Calculated properties

At the r2SCAN ΔSCF on r2SCAN+rVV10 geometries level, a surface O atom (bonded to H and Al, and to Hf of the adsorbate; accepting an H bond from O; level with the adsorbate-free surface's top heavy atom) beside intact adsorbed HfCl4 on hydroxyl-covered α-Al2O3(1-102) bearing 4.1 bridging and 4.1 terminal OH per nm² (areal coverage of 0.82 per square nanometer) (remark: its lab check passed, but had no case like this; a bond of the surface opens) shows a BE(O 1s) relative to E_vac of the surface prior to adsorption (single-line experimental calibration) of 536.86 eV, a binding energy offset of the oxygen 1s photoemission peak from the substrate's own peak of 1.04 eV, an initial-state contribution to the substrate-referenced oxygen 1s binding-energy shift of 0.67 eV and a final-state term of ΔE_B(O 1s) relative to the substrate peak of 0.37 eV.
At the r2SCAN ΔSCF on r2SCAN+rVV10 geometries level, a surface O atom (bonded to Hf, and to Si of the adsorbate; level with the adsorbate-free surface's top heavy atom) beside the adsorbed product of the step O-SiH2(NHtBu)* + H2O → O-SiH2(OH)* + tBuNH2 (earlier: SiH2(NHtBu)2 binds at O-H and loses NHtBu as tBuNH2) on HfO2(-111) (monoclinic, hydroxylated, 2.3 terminal OH nm⁻² + 2.3 bridging OH nm⁻²) (areal coverage of 0.76 per square nanometer) (remark: its lab check passed, but had no case like this; the product may have lower forms) shows a BE(O 1s) relative to E_vac of the surface prior to adsorption (single-line experimental calibration) of 535.36 eV, a binding energy offset of the oxygen 1s photoemission peak from the substrate's own peak of 0.15 eV, an initial-state contribution to the substrate-referenced oxygen 1s binding-energy shift of -0.49 eV and a final-state term of ΔE_B(O 1s) relative to the substrate peak of 0.64 eV.